According to Boltzmann equation in r2SCAN, with Os's mass set to 101.1, OsGe [P213] (temperature: 300, mass of: Os, mass: 101.1) has a wave-like tunneling fraction of the lattice thermal conductivity at 300 K from the Boltzmann transport equation in r2SCAN with the mass of one element altered of 1.00 %, a 4-phonon to total scattering rate ratio τ_4ph⁻¹/τ_tot⁻¹ for heat-carrying modes with one element's mass rescaled (phonon BTE, r2SCAN, 300 K) of 5.0 %, a κ-weighted median phonon MFP at 300 K with mass substitution on one element (Boltzmann transport, r2SCAN meta-GGA) of 41.8 nm, a lattice thermal conductivity along the a axis at 300 K from the Boltzmann transport equation in r2SCAN with the atomic mass of one element changed of 10.87 W/mK, a κL along b at 300 K (r2SCAN, phonon BTE, modified mass for one element) of 10.87 W/mK and a lattice thermal conductivity along the c axis at 300 K (BTE, r2SCAN, one element's mass modified) of 10.87 W/mK.
At the Boltzmann equation in r2SCAN, with Sc's mass set to 114.8 level, thortveitite-type Sc2Si2O7 (temperature: 300, mass of: Sc, mass: 114.8) shows a wave-like tunneling fraction of the lattice thermal conductivity at 300 K from the Boltzmann transport equation in r2SCAN with the mass of one element altered of 3.33 %, a 4-phonon to total scattering rate ratio τ_4ph⁻¹/τ_tot⁻¹ for heat-carrying modes with one element's mass rescaled (phonon BTE, r2SCAN, 300 K) of 13.5 %, a κ-weighted median phonon MFP at 300 K with mass substitution on one element (Boltzmann transport, r2SCAN meta-GGA) of 52.4 nm, a lattice thermal conductivity along the a axis at 300 K from the Boltzmann transport equation in r2SCAN with the atomic mass of one element changed of 9.18 W/mK, a κL along b at 300 K (r2SCAN, phonon BTE, modified mass for one element) of 7.50 W/mK and a lattice thermal conductivity along the c axis at 300 K (BTE, r2SCAN, one element's mass modified) of 9.15 W/mK.
At the Boltzmann equation in r2SCAN, with Ba's mass set to 40 level, BaSiTeO6 [P312, No. 149] (temperature: 300, mass of: Ba, mass: 40.0) shows a wave-like tunneling fraction of the lattice thermal conductivity at 300 K from the Boltzmann transport equation in r2SCAN with the mass of one element altered of 1.64 %, a 4-phonon to total scattering rate ratio τ_4ph⁻¹/τ_tot⁻¹ for heat-carrying modes with one element's mass rescaled (phonon BTE, r2SCAN, 300 K) of 3.2 %, a κ-weighted median phonon MFP at 300 K with mass substitution on one element (Boltzmann transport, r2SCAN meta-GGA) of 40.7 nm, a lattice thermal conductivity along the a axis at 300 K from the Boltzmann transport equation in r2SCAN with the atomic mass of one element changed of 13.94 W/mK, a κL along b at 300 K (r2SCAN, phonon BTE, modified mass for one element) of 13.94 W/mK and a lattice thermal conductivity along the c axis at 300 K (BTE, r2SCAN, one element's mass modified) of 5.37 W/mK.
At the Boltzmann equation in r2SCAN+rVV10, with Al's mass set to 69.7 level, Al2GeTe [I-42d, No. 122] (temperature: 300, mass of: Al, mass: 69.7) shows a wave-like tunneling fraction of the lattice thermal conductivity at 300 K from the Boltzmann transport equation in r2SCAN with the mass of one element altered of 1.00 %, a 4-phonon to total scattering rate ratio τ_4ph⁻¹/τ_tot⁻¹ for heat-carrying modes with one element's mass rescaled (phonon BTE, r2SCAN, 300 K) of 10.0 %, a κ-weighted median phonon MFP at 300 K with mass substitution on one element (Boltzmann transport, r2SCAN meta-GGA) of 124.2 nm, a lattice thermal conductivity along the a axis at 300 K from the Boltzmann transport equation in r2SCAN with the atomic mass of one element changed of 14.06 W/mK, a κL along b at 300 K (r2SCAN, phonon BTE, modified mass for one element) of 14.06 W/mK and a lattice thermal conductivity along the c axis at 300 K (BTE, r2SCAN, one element's mass modified) of 13.45 W/mK.
At the Boltzmann equation in r2SCAN, with Zn's mass set to 18.5 level, stannite CuZn2InS4 [I-42m] (temperature: 300, mass of: Zn, mass: 18.5) shows a wave-like tunneling fraction of the lattice thermal conductivity at 300 K from the Boltzmann transport equation in r2SCAN with the mass of one element altered of 1.62 %, a 4-phonon to total scattering rate ratio τ_4ph⁻¹/τ_tot⁻¹ for heat-carrying modes with one element's mass rescaled (phonon BTE, r2SCAN, 300 K) of 14.6 %, a κ-weighted median phonon MFP at 300 K with mass substitution on one element (Boltzmann transport, r2SCAN meta-GGA) of 192.4 nm, a lattice thermal conductivity along the a axis at 300 K from the Boltzmann transport equation in r2SCAN with the atomic mass of one element changed of 13.19 W/mK, a κL along b at 300 K (r2SCAN, phonon BTE, modified mass for one element) of 13.19 W/mK and a lattice thermal conductivity along the c axis at 300 K (BTE, r2SCAN, one element's mass modified) of 10.44 W/mK.
At the Boltzmann equation in r2SCAN, with O's mass set to 160 level, ScAlCO [R-3m, No. 166] (temperature: 300, mass of: O, mass: 160.0) shows a wave-like tunneling fraction of the lattice thermal conductivity at 300 K from the Boltzmann transport equation in r2SCAN with the mass of one element altered of 1.80 %, a 4-phonon to total scattering rate ratio τ_4ph⁻¹/τ_tot⁻¹ for heat-carrying modes with one element's mass rescaled (phonon BTE, r2SCAN, 300 K) of 5.4 %, a κ-weighted median phonon MFP at 300 K with mass substitution on one element (Boltzmann transport, r2SCAN meta-GGA) of 40.8 nm, a lattice thermal conductivity along the a axis at 300 K from the Boltzmann transport equation in r2SCAN with the atomic mass of one element changed of 13.57 W/mK, a κL along b at 300 K (r2SCAN, phonon BTE, modified mass for one element) of 13.57 W/mK and a lattice thermal conductivity along the c axis at 300 K (BTE, r2SCAN, one element's mass modified) of 9.37 W/mK.
At the Boltzmann equation in r2SCAN, with Zn's mass set to 24.3 level, ilmenite-type ZnGeO3 [R-3] (temperature: 300, grain: 20, mass of: Zn, mass: 24.3) shows a wave-like tunneling fraction of the lattice thermal conductivity at 300 K from the Boltzmann transport equation in r2SCAN with the mass of one element altered of 4.00 %, a 4-phonon to total scattering rate ratio τ_4ph⁻¹/τ_tot⁻¹ for heat-carrying modes with one element's mass rescaled (phonon BTE, r2SCAN, 300 K) of 8.0 %, a κ-weighted median phonon MFP at 300 K with mass substitution on one element (Boltzmann transport, r2SCAN meta-GGA) of 41.0 nm, a lattice thermal conductivity along the a axis at 300 K from the Boltzmann transport equation in r2SCAN with the atomic mass of one element changed of 13.97 W/mK, a κL along b at 300 K (r2SCAN, phonon BTE, modified mass for one element) of 13.97 W/mK and a lattice thermal conductivity along the c axis at 300 K (BTE, r2SCAN, one element's mass modified) of 8.95 W/mK.
At the Boltzmann equation in r2SCAN, with Sn's mass set to 300 level, Ruddlesden-Popper Ba2SnO4 (temperature: 300, mass of: Sn, mass: 300.0) shows a wave-like tunneling fraction of the lattice thermal conductivity at 300 K from the Boltzmann transport equation in r2SCAN with the mass of one element altered of 3.10 %, a 4-phonon to total scattering rate ratio τ_4ph⁻¹/τ_tot⁻¹ for heat-carrying modes with one element's mass rescaled (phonon BTE, r2SCAN, 300 K) of 7.8 %, a κ-weighted median phonon MFP at 300 K with mass substitution on one element (Boltzmann transport, r2SCAN meta-GGA) of 34.8 nm, a lattice thermal conductivity along the a axis at 300 K from the Boltzmann transport equation in r2SCAN with the atomic mass of one element changed of 7.02 W/mK, a κL along b at 300 K (r2SCAN, phonon BTE, modified mass for one element) of 7.02 W/mK and a lattice thermal conductivity along the c axis at 300 K (BTE, r2SCAN, one element's mass modified) of 4.55 W/mK.
At the Boltzmann equation in r2SCAN+rVV10, with Al's mass set to 69.7 level, Bi4Al2S9 [P-3c1, No. 165] (temperature: 300, mass of: Al, mass: 69.7) shows a wave-like tunneling fraction of the lattice thermal conductivity at 300 K from the Boltzmann transport equation in r2SCAN with the mass of one element altered of 33.70 %, a 4-phonon to total scattering rate ratio τ_4ph⁻¹/τ_tot⁻¹ for heat-carrying modes with one element's mass rescaled (phonon BTE, r2SCAN, 300 K) of 8.8 %, a κ-weighted median phonon MFP at 300 K with mass substitution on one element (Boltzmann transport, r2SCAN meta-GGA) of 18.1 nm, a lattice thermal conductivity along the a axis at 300 K from the Boltzmann transport equation in r2SCAN with the atomic mass of one element changed of 1.11 W/mK, a κL along b at 300 K (r2SCAN, phonon BTE, modified mass for one element) of 1.11 W/mK and a lattice thermal conductivity along the c axis at 300 K (BTE, r2SCAN, one element's mass modified) of 1.29 W/mK.
At the Boltzmann equation in r2SCAN, with Au's mass set to 107.9 level, Au4SiO4 [P42/n] (temperature: 300, mass of: Au, mass: 107.9) shows a wave-like tunneling fraction of the lattice thermal conductivity at 300 K from the Boltzmann transport equation in r2SCAN with the mass of one element altered of 5.18 %, a 4-phonon to total scattering rate ratio τ_4ph⁻¹/τ_tot⁻¹ for heat-carrying modes with one element's mass rescaled (phonon BTE, r2SCAN, 300 K) of 11.0 %, a κ-weighted median phonon MFP at 300 K with mass substitution on one element (Boltzmann transport, r2SCAN meta-GGA) of 39.7 nm, a lattice thermal conductivity along the a axis at 300 K from the Boltzmann transport equation in r2SCAN with the atomic mass of one element changed of 4.33 W/mK, a κL along b at 300 K (r2SCAN, phonon BTE, modified mass for one element) of 4.33 W/mK and a lattice thermal conductivity along the c axis at 300 K (BTE, r2SCAN, one element's mass modified) of 3.43 W/mK.
At the Boltzmann equation in r2SCAN+rVV10, with Pt's mass set to 106.4 level, K2PtO2 [Immm, No. 71] (temperature: 300, mass of: Pt, mass: 106.4) shows a wave-like tunneling fraction of the lattice thermal conductivity at 300 K from the Boltzmann transport equation in r2SCAN with the mass of one element altered of 1.07 %, a 4-phonon to total scattering rate ratio τ_4ph⁻¹/τ_tot⁻¹ for heat-carrying modes with one element's mass rescaled (phonon BTE, r2SCAN, 300 K) of 12.6 %, a κ-weighted median phonon MFP at 300 K with mass substitution on one element (Boltzmann transport, r2SCAN meta-GGA) of 25.5 nm, a lattice thermal conductivity along the a axis at 300 K from the Boltzmann transport equation in r2SCAN with the atomic mass of one element changed of 31.74 W/mK, a κL along b at 300 K (r2SCAN, phonon BTE, modified mass for one element) of 6.12 W/mK and a lattice thermal conductivity along the c axis at 300 K (BTE, r2SCAN, one element's mass modified) of 4.46 W/mK.
According to Boltzmann equation in r2SCAN, with Fe's mass set to 101.1, FeSi2 [Cmce] (temperature: 300, mass of: Fe, mass: 101.1) has a wave-like tunneling fraction of the lattice thermal conductivity at 300 K from the Boltzmann transport equation in r2SCAN with the mass of one element altered of 2.22 %, a 4-phonon to total scattering rate ratio τ_4ph⁻¹/τ_tot⁻¹ for heat-carrying modes with one element's mass rescaled (phonon BTE, r2SCAN, 300 K) of 1.7 %, a κ-weighted median phonon MFP at 300 K with mass substitution on one element (Boltzmann transport, r2SCAN meta-GGA) of 68.7 nm, a lattice thermal conductivity along the a axis at 300 K from the Boltzmann transport equation in r2SCAN with the atomic mass of one element changed of 24.14 W/mK, a κL along b at 300 K (r2SCAN, phonon BTE, modified mass for one element) of 21.26 W/mK and a lattice thermal conductivity along the c axis at 300 K (BTE, r2SCAN, one element's mass modified) of 21.56 W/mK.
According to Boltzmann equation in r2SCAN, with Se's mass set to 32.1, ThOSe [P4/nmm, No. 129] (temperature: 300, mass of: Se, mass: 32.1) has a wave-like tunneling fraction of the lattice thermal conductivity at 300 K from the Boltzmann transport equation in r2SCAN with the mass of one element altered of 1.44 %, a 4-phonon to total scattering rate ratio τ_4ph⁻¹/τ_tot⁻¹ for heat-carrying modes with one element's mass rescaled (phonon BTE, r2SCAN, 300 K) of 3.8 %, a κ-weighted median phonon MFP at 300 K with mass substitution on one element (Boltzmann transport, r2SCAN meta-GGA) of 47.1 nm, a lattice thermal conductivity along the a axis at 300 K from the Boltzmann transport equation in r2SCAN with the atomic mass of one element changed of 9.84 W/mK, a κL along b at 300 K (r2SCAN, phonon BTE, modified mass for one element) of 9.84 W/mK and a lattice thermal conductivity along the c axis at 300 K (BTE, r2SCAN, one element's mass modified) of 4.64 W/mK.
At the Boltzmann equation in r2SCAN+rVV10, with P's mass set to 74.9 level, Sr4GeP4 [P-43n, No. 218] (temperature: 300, mass of: P, mass: 74.9) shows a wave-like tunneling fraction of the lattice thermal conductivity at 300 K from the Boltzmann transport equation in r2SCAN with the mass of one element altered of 20.08 %, a 4-phonon to total scattering rate ratio τ_4ph⁻¹/τ_tot⁻¹ for heat-carrying modes with one element's mass rescaled (phonon BTE, r2SCAN, 300 K) of 2.6 %, a κ-weighted median phonon MFP at 300 K with mass substitution on one element (Boltzmann transport, r2SCAN meta-GGA) of 66.5 nm, a lattice thermal conductivity along the a axis at 300 K from the Boltzmann transport equation in r2SCAN with the atomic mass of one element changed of 2.04 W/mK, a κL along b at 300 K (r2SCAN, phonon BTE, modified mass for one element) of 2.04 W/mK and a lattice thermal conductivity along the c axis at 300 K (BTE, r2SCAN, one element's mass modified) of 2.04 W/mK.
According to Boltzmann equation in r2SCAN, with Zn's mass set to 28, wurtsalt ZnZrN2 (temperature: 300, grain: 2, mass of: Zn, mass: 28.0) has a wave-like tunneling fraction of the lattice thermal conductivity at 300 K from the Boltzmann transport equation in r2SCAN with the mass of one element altered of 3.00 %, a 4-phonon to total scattering rate ratio τ_4ph⁻¹/τ_tot⁻¹ for heat-carrying modes with one element's mass rescaled (phonon BTE, r2SCAN, 300 K) of 9.0 %, a κ-weighted median phonon MFP at 300 K with mass substitution on one element (Boltzmann transport, r2SCAN meta-GGA) of 44.2 nm, a lattice thermal conductivity along the a axis at 300 K from the Boltzmann transport equation in r2SCAN with the atomic mass of one element changed of 9.89 W/mK, a κL along b at 300 K (r2SCAN, phonon BTE, modified mass for one element) of 9.89 W/mK and a lattice thermal conductivity along the c axis at 300 K (BTE, r2SCAN, one element's mass modified) of 9.05 W/mK.
At the Boltzmann equation in r2SCAN+rVV10, with Bi's mass set to 138.9 level, tetragonal BiOI (temperature: 300, mass of: Bi, mass: 138.9) shows a wave-like tunneling fraction of the lattice thermal conductivity at 300 K from the Boltzmann transport equation in r2SCAN with the mass of one element altered of 4.00 %, a 4-phonon to total scattering rate ratio τ_4ph⁻¹/τ_tot⁻¹ for heat-carrying modes with one element's mass rescaled (phonon BTE, r2SCAN, 300 K) of 17.6 %, a κ-weighted median phonon MFP at 300 K with mass substitution on one element (Boltzmann transport, r2SCAN meta-GGA) of 21.9 nm, a lattice thermal conductivity along the a axis at 300 K from the Boltzmann transport equation in r2SCAN with the atomic mass of one element changed of 4.68 W/mK, a κL along b at 300 K (r2SCAN, phonon BTE, modified mass for one element) of 4.68 W/mK and a lattice thermal conductivity along the c axis at 300 K (BTE, r2SCAN, one element's mass modified) of 0.56 W/mK.